{"compound": "zinc-blende AlP", "space_group": "F-43m", "system": "-2% uniaxial strain along [001]", "method": "GLLB-SC", "hole mass (harmonic mean over directions) [m_e]": 0.390}